DFT results

With DD-RSH-CAM, we obtain for Ni on the Cu site in ErCuS2 (Pnma, no. 62) (remark: 4f levels left out) an E(+/0) - E_VBM of 1.78 eV and an E_CBM - E(+/0) of 1.28 eV.

With DD-RSH-CAM, we obtain for Li on Cd's site in CdZn2S3 (Cc) an E(+/-) - E_VBM of 0.70 eV and an E_CBM - E(+/-) of 2.76 eV.

With HSE06, we obtain for Rb vacancy in Rb2Na3ReO6 (C2/m) an E(3+/2+) - E_VBM of 0.71 eV, an E_CBM - E(3+/2+) of 2.84 eV, an E(2+/+) - E_VBM of 0.87 eV, an E_CBM - E(2+/+) of 2.67 eV, an E(+/-) - E_VBM of 1.35 eV and an E_CBM - E(+/-) of 2.19 eV.

Calculations on a F monovacancy in BaGeOF4 (Pbcm, no. 57) (at (0.32, 0.58, 0.52) on a 8e lattice site) with DD-RSH-CAM (remark: further charges may be stable) yield an E(+/-) - E_VBM of 6.52 eV and an E_CBM - E(+/-) of 2.78 eV.

With r2SCAN with HSE06 band edges, we obtain for Li on the Cd site in CdSiAsP (Cc, no. 9) an E(0/-) - E_VBM of 0.02 eV and an E_CBM - E(0/-) of 1.79 eV.

Calculations on the Sc self-interstitial in calcium ferrite-type SrSc2O4 with r2SCAN with HSE06 band edges yield an E(3+/2+) - E_VBM of 3.70 eV, an E_CBM - E(3+/2+) of 1.45 eV, an E(2+/+) - E_VBM of 4.59 eV, an E_CBM - E(2+/+) of 0.56 eV, an E(+/0) - E_VBM of 4.68 eV and an E_CBM - E(+/0) of 0.48 eV.

With r2SCAN with HSE06 band edges, we obtain for an interstitial Fe atom in 4H-SiC (P6_3mc, no. 186) an E(-/2-) - E_VBM of 2.76 eV and an E_CBM - E(-/2-) of 0.39 eV.

Calculations on an interstitial Zn atom in B-Ta2O5 with DD-RSH-CAM (remark: further charges may be stable) yield an E(2+/+) - E_VBM of 4.95 eV and an E_CBM - E(2+/+) of 0.76 eV.

With DD-RSH-CAM, we obtain for an O monovacancy in Cd3(AsO4)2 (P2_1/c, no. 14) (at (0.12, 0.56, 0.11) on a 4e lattice site) (remark: further charges may be stable) an E(2+/0) - E_VBM of 3.47 eV and an E_CBM - E(2+/0) of 1.87 eV.

Calculations on an O monovacancy in Mg2CdO3 (P-3m1, no. 164) (2d (1/3, 2/3, z) with z = 0.81) with r2SCAN with HSE06 band edges (remark: further charges may be stable) yield an E(2+/+) - E_VBM of 2.08 eV, an E_CBM - E(2+/+) of 1.57 eV, an E(+/0) - E_VBM of 2.39 eV and an E_CBM - E(+/0) of 1.26 eV.

Calculations on Zn on the Ga site in Mg2GaPN4 (Pmn2_1, no. 31) with r2SCAN with HSE06 band edges (remark: further charges may be stable) yield an E(0/-) - E_VBM of 0.89 eV and an E_CBM - E(0/-) of 3.16 eV.

Calculations on Cl on the S site in AcSF (P4/nmm, no. 129) with r2SCAN with HSE06 band edges (remark: Its formation energy is below zero at every Fermi level, so either the crystal takes up this defect in bulk, or a competing phase that would limit it isn't listed) yield an E(+/0) - E_VBM of 2.89 eV and an E_CBM - E(+/0) of 0.02 eV.